Computed values

When CoPt (P4/mmm) is measured, the band gap is 0 eV (metallic, no gap). Calculations on hexagonal CoPt intermetallic (P6₃/mmc) (FM state) with TPSS yield a computed band gap of 0.00 eV.

With GGA-PBEsol, we obtain for tetragonal potassium lanthanum gold oxide (KLaAu₄O₈) (I4̄) ((001) in-plane biaxial strain of +1%) a lattice constant a of 6.272 Å, a lattice constant c of 10.10 Å, a density of 9.143 g/cm³, a mean distance to the nearest neighbour of 2.093 Å, a shortest distance from O to its first shell of neighbours of 2.002 Å and a longest distance from O to its first shell of neighbours of 2.013 Å.

Calculations on HfVPtTe6 (P3m1) (+0.75% biaxial strain in the (0001) plane) with PBE+D3(BJ) yield a volume of 26.3 Å³ per atom.

With DFT-LDA, we obtain for tetragonal indium gallium aluminum phosphide (In₂Ga₂Al₃P₇) (I4̄m2) (uniaxial strain ∥ [001]: -2%) a hole mass (harmonic mean over directions) of 0.379 m_e.